Calculated properties

## gas-phase protolysis Ir(acac)(cod) + CH3CH(CH3)OH → Ir(CH3CH(CH3)O)(cod) + Hacac, Hacac: acetylacetone (enol), acac: acetylacetonate, cod: 1,5-cyclooctadiene
collision-limit rate theory on r²SCAN-D4//ωB97X-D3(BJ) results
remark: the same calculation in ωB97M-V missed its lab check on rates; no saddle was found, and the real rate may be far lower
upper-bound log₁₀[k∞(100 °C)/(cm³ molec⁻¹ s⁻¹)]: -27.3
upper-bound log₁₀[k∞(200 °C)/(cm³ molec⁻¹ s⁻¹)]: -23.5
upper-bound log₁₀[k∞(300 °C)/(cm³ molec⁻¹ s⁻¹)]: -20.9
upper-bound log₁₀[k∞(400 °C)/(cm³ molec⁻¹ s⁻¹)]: -19.2

## the gas-phase ligand exchange ZrH3Cl + SiH4 → ZrH4 + SiH3Cl
collision-limit rate theory on PW6B95-D3(BJ)//ωB97X-D3(BJ) results
remark: not checked against measurements; no saddle was found, and the real rate may be far lower
upper-bound log₁₀[k∞(100 °C)/(cm³ molec⁻¹ s⁻¹)]: -29.0
upper-bound log₁₀[k∞(200 °C)/(cm³ molec⁻¹ s⁻¹)]: -24.9
upper-bound log₁₀[k∞(300 °C)/(cm³ molec⁻¹ s⁻¹)]: -22.1
upper-bound log₁₀[k∞(400 °C)/(cm³ molec⁻¹ s⁻¹)]: -20.2

## gas-phase proton-transfer reaction Sc(CH3O)2Br + CH3OH → Sc(CH3O)3 + HBr
collision-limit rate theory on ωB97M-V//ωB97X-D3(BJ) results
remark: this method missed its lab check on rates; no saddle was found, and the real rate may be far lower
upper-bound log₁₀[k∞(100 °C)/(cm³ molec⁻¹ s⁻¹)]: -16.6
upper-bound log₁₀[k∞(200 °C)/(cm³ molec⁻¹ s⁻¹)]: -15.2
upper-bound log₁₀[k∞(300 °C)/(cm³ molec⁻¹ s⁻¹)]: -14.3
upper-bound log₁₀[k∞(400 °C)/(cm³ molec⁻¹ s⁻¹)]: -13.6

## protonolysis reaction ZrF4 + (CH3)3CNH2 → Zr((CH3)3CNH)F3 + HF in the gas phase
collision-limit rate theory on PBE0-D3(BJ)//ωB97X-D3(BJ) results
remark: the same calculation in ωB97M-V missed its lab check on rates; no saddle was found, and the real rate may be far lower
upper-bound log₁₀[k∞(100 °C)/(cm³ molec⁻¹ s⁻¹)]: -23.2
upper-bound log₁₀[k∞(200 °C)/(cm³ molec⁻¹ s⁻¹)]: -20.4
upper-bound log₁₀[k∞(300 °C)/(cm³ molec⁻¹ s⁻¹)]: -18.7
upper-bound log₁₀[k∞(400 °C)/(cm³ molec⁻¹ s⁻¹)]: -17.4

## gas-phase oxidative addition CoCp(CO) + GeH4 → CoH(GeH3)Cp(CO)
collision-limit rate theory on PBE0-D3(BJ)//ωB97X-D3(BJ) results
remark: the same calculation in ωB97M-V missed its lab check on rates; no saddle was found, and the real rate may be far lower; needs a change of spin, so may be far slower; may be far slower at low pressure
upper limit on log10 of the high-pressure limiting rate coefficient in cm³ molecule⁻¹ s⁻¹ for the singlet channel at 100 °C: -9.5
upper limit on log10 of the high-pressure limiting rate coefficient in cm³ molecule⁻¹ s⁻¹ for the singlet channel at 200 °C: -9.5
upper limit on log10 of the high-pressure limiting rate coefficient in cm³ molecule⁻¹ s⁻¹ for the singlet channel at 300 °C: -9.5
upper limit on log10 of the high-pressure limiting rate coefficient in cm³ molecule⁻¹ s⁻¹ for the singlet channel at 400 °C: -9.6

## gas-phase oxidative addition of HBr to Pt(CH3)2 to form PtH(CH3)2Br
collision theory for hard spheres 5 Å across results
remark: not checked against measurements; no saddle was found, and the real rate may be far lower; may be far slower at low pressure
upper-bound log₁₀[k∞(100 °C)/(cm³ molec⁻¹ s⁻¹)]: -9.5
upper-bound log₁₀[k∞(200 °C)/(cm³ molec⁻¹ s⁻¹)]: -9.5
upper-bound log₁₀[k∞(300 °C)/(cm³ molec⁻¹ s⁻¹)]: -9.5
upper-bound log₁₀[k∞(400 °C)/(cm³ molec⁻¹ s⁻¹)]: -9.4

## the gas-phase protolysis Nb(CH3O)3F2 + CH3OH → Nb(CH3O)4F + HF
collision-limit rate theory on r²SCAN-D4//ωB97X-D3(BJ) results
remark: the same calculation in ωB97M-V missed its lab check on rates; no saddle was found, and the real rate may be far lower; a second search found a slower path, over a saddle
upper-bound log₁₀[k∞(100 °C)/(cm³ molec⁻¹ s⁻¹)]: -14.4
upper-bound log₁₀[k∞(200 °C)/(cm³ molec⁻¹ s⁻¹)]: -13.5
upper-bound log₁₀[k∞(300 °C)/(cm³ molec⁻¹ s⁻¹)]: -12.9
upper-bound log₁₀[k∞(400 °C)/(cm³ molec⁻¹ s⁻¹)]: -12.5

## the gas-phase protolysis Ta(NH2)F4 + NH3 → Ta(NH2)2F3 + HF
collision-limit rate theory on PBE0-D3(BJ)//ωB97X-D3(BJ) results
remark: the same calculation in ωB97M-V missed its lab check on rates; no saddle was found, and the real rate may be far lower
upper-bound log₁₀[k∞(100 °C)/(cm³ molec⁻¹ s⁻¹)]: -19.7
upper-bound log₁₀[k∞(200 °C)/(cm³ molec⁻¹ s⁻¹)]: -17.5
upper-bound log₁₀[k∞(300 °C)/(cm³ molec⁻¹ s⁻¹)]: -16.0
upper-bound log₁₀[k∞(400 °C)/(cm³ molec⁻¹ s⁻¹)]: -14.9

## gas-phase protolysis Cu(hfac)(vtms) + H2O2 → Cu(vtms)(OOH) + Hhfac, Hhfac: hexafluoroacetylacetone (enol), hfac: hexafluoroacetylacetonate, vtms: vinyltrimethylsilane, SiC5H12
collision-limit rate theory on PBE0-D3(BJ)//ωB97X-D3(BJ) results
remark: the same calculation in ωB97M-V missed its lab check on rates; no saddle was found, and the real rate may be far lower
upper-bound log₁₀[k∞(100 °C)/(cm³ molec⁻¹ s⁻¹)]: -24.9
upper-bound log₁₀[k∞(200 °C)/(cm³ molec⁻¹ s⁻¹)]: -21.2
upper-bound log₁₀[k∞(300 °C)/(cm³ molec⁻¹ s⁻¹)]: -18.8
upper-bound log₁₀[k∞(400 °C)/(cm³ molec⁻¹ s⁻¹)]: -17.1

## ligand-exchange pathway from Sc(C2H5)Cl2 + Zn(C2H5)2 to Sc(C2H5)2Cl + Zn(C2H5)Cl in the gas phase
collision-limit rate theory on PBE0-D3(BJ)//ωB97X-D3(BJ) results
remark: not checked against measurements; no saddle was found, and the real rate may be far lower
upper-bound log₁₀[k∞(100 °C)/(cm³ molec⁻¹ s⁻¹)]: -18.4
upper-bound log₁₀[k∞(200 °C)/(cm³ molec⁻¹ s⁻¹)]: -16.5
upper-bound log₁₀[k∞(300 °C)/(cm³ molec⁻¹ s⁻¹)]: -15.3
upper-bound log₁₀[k∞(400 °C)/(cm³ molec⁻¹ s⁻¹)]: -14.5

## ligand-exchange pathway from HfHF3 + BH3 to HfH2F2 + BH2F in the gas phase
collision-limit rate theory on r²SCAN-D4//ωB97X-D3(BJ) results
remark: not checked against measurements; no saddle was found, and the real rate may be far lower; the pair may be trapped as a complex
upper-bound log₁₀[k∞(100 °C)/(cm³ molec⁻¹ s⁻¹)]: -20.6
upper-bound log₁₀[k∞(200 °C)/(cm³ molec⁻¹ s⁻¹)]: -18.0
upper-bound log₁₀[k∞(300 °C)/(cm³ molec⁻¹ s⁻¹)]: -16.3
upper-bound log₁₀[k∞(400 °C)/(cm³ molec⁻¹ s⁻¹)]: -15.1

## the gas-phase protolysis Sc(CH3O)Cl2 + CH3OH → Sc(CH3O)2Cl + HCl
collision-limit rate theory on CCSD(T)//ωB97X-D3(BJ) results
remark: the same calculation in ωB97M-V missed its lab check on rates; no saddle was found, and the real rate may be far lower; the pair may be trapped as a complex
upper-bound log₁₀[k∞(100 °C)/(cm³ molec⁻¹ s⁻¹)]: -13.6
upper-bound log₁₀[k∞(200 °C)/(cm³ molec⁻¹ s⁻¹)]: -12.9
upper-bound log₁₀[k∞(300 °C)/(cm³ molec⁻¹ s⁻¹)]: -12.3
upper-bound log₁₀[k∞(400 °C)/(cm³ molec⁻¹ s⁻¹)]: -12.0

## ligand-exchange pathway from ZrH2F2 + AlH3 to ZrH3F + AlH2F in the gas phase
collision-limit rate theory on ωB97M-V//ωB97X-D3(BJ) results
remark: not checked against measurements; no saddle was found, and the real rate may be far lower; the pair may be trapped as a complex
upper-bound log₁₀[k∞(100 °C)/(cm³ molec⁻¹ s⁻¹)]: -16.4
upper-bound log₁₀[k∞(200 °C)/(cm³ molec⁻¹ s⁻¹)]: -14.8
upper-bound log₁₀[k∞(300 °C)/(cm³ molec⁻¹ s⁻¹)]: -13.8
upper-bound log₁₀[k∞(400 °C)/(cm³ molec⁻¹ s⁻¹)]: -13.0

## ligand-exchange pathway from Sc(CH3)2Cl + Al(CH3)3 to Sc(CH3)3 + Al(CH3)2Cl in the gas phase
collision-limit rate theory on CCSD(T)//ωB97X-D3(BJ) results
remark: not checked against measurements; no saddle was found, and the real rate may be far lower; the pair may be trapped as a complex
upper-bound log₁₀[k∞(100 °C)/(cm³ molec⁻¹ s⁻¹)]: -18.0
upper-bound log₁₀[k∞(200 °C)/(cm³ molec⁻¹ s⁻¹)]: -15.9
upper-bound log₁₀[k∞(300 °C)/(cm³ molec⁻¹ s⁻¹)]: -14.6
upper-bound log₁₀[k∞(400 °C)/(cm³ molec⁻¹ s⁻¹)]: -13.7

## ligand-exchange pathway from YCl3 + SiH(CH3)3 to YHCl2 + SiCl(CH3)3 in the gas phase
collision-limit rate theory on ωB97M-V//ωB97X-D3(BJ) results
remark: not checked against measurements; no saddle was found, and the real rate may be far lower
upper-bound log₁₀[k∞(100 °C)/(cm³ molec⁻¹ s⁻¹)]: -24.6
upper-bound log₁₀[k∞(200 °C)/(cm³ molec⁻¹ s⁻¹)]: -21.1
upper-bound log₁₀[k∞(300 °C)/(cm³ molec⁻¹ s⁻¹)]: -18.9
upper-bound log₁₀[k∞(400 °C)/(cm³ molec⁻¹ s⁻¹)]: -17.3

## ligand-exchange pathway from ScHCl2 + BH3 to ScH2Cl + BH2Cl in the gas phase
collision-limit rate theory on CCSD(T)//ωB97X-D3(BJ) results
remark: not checked against measurements; no saddle was found, and the real rate may be far lower; the pair may be trapped as a complex
upper-bound log₁₀[k∞(100 °C)/(cm³ molec⁻¹ s⁻¹)]: -27.5
upper-bound log₁₀[k∞(200 °C)/(cm³ molec⁻¹ s⁻¹)]: -23.5
upper-bound log₁₀[k∞(300 °C)/(cm³ molec⁻¹ s⁻¹)]: -20.8
upper-bound log₁₀[k∞(400 °C)/(cm³ molec⁻¹ s⁻¹)]: -19.0